DFT results

GAM run on nickel tantalate (space group P42/mnm), tantalum-site antimony (Sb_{Ta}), 1 in 8 finished: total spin magnetic moment of the cell = 8 μB, maximum spin magnetic moment on a single atom = 1.557 μB
DFT (r2SCAN) run on Cd5Se6Zn(10-10) (space group P31m), 19.1 Å film finished: E_vac − E_CBM = 4.4 eV
DFT (r2SCAN) run on HfNi2Rh (space group P4/mmm), rhodium-site cobalt (Co_{Rh}), 1 in 8 finished: substitutional energy = 1.0 eV
hybrid DFT (HSE06) run on Ni12Y (space group I4/mmm), neutral oxygen interstitial defect (O_{i}), 26-atom cell (remark: doubtful) finished: total spin magnetic moment of the cell = 16.71 μB
HLE16 run on NbRbSe4Tl2 (space group I-42m) finished: strong-absorption onset (α = 10 μm⁻¹) = 2.307 eV, reflectivity at 589 nm = 26.37 %, real part of the complex refractive index at 589 nm = 3.111, absorption index k at 589 nm = 0.019, real part of the complex refractive index at 193 nm = 1.308, absorption index k at 193 nm = 1.353
r2SCAN+SOC run on Al3CoIrNiZr3 (space group P3), neutral iridium on the aluminum site (Ir_{Al}), 27-atom cell finished: average DOS within approximately ±0.4 eV of the Fermi level = 0.604 states/eV per atom
DFT (r2SCAN) run on Ge4MoW(110) (space group P4/mmm), 4.7 Å film finished: work function = 4.6 eV
DFT-PBEsol run on Al2As5B2In (space group Cm) finished: lowest optical-branch frequency at the BZ center (negative for an imaginary mode) = 46.75 cm^-1